First-principles data

Compound; System; Method; Remark; Φ_coated − Φ_uncoated (step in E_vac at zero band bending) [eV]
bare (0001)-oriented α-Al2O3 substrate; ordered monolayer of the carboxylic acid C7H5F9O2 (R-COOH → RCOO* + H*, R = 1H,1H,2H,2H-perfluorohexyl, H* on a surface anion), surface density 2.56 molecules per nm², 1 in each cell; r²SCAN+rVV10 on rev-vdW-DF2 geometries; "this kind of calculation missed its lab check; such changes were mostly too negative; includes a rearrangement of the surface"; -0.65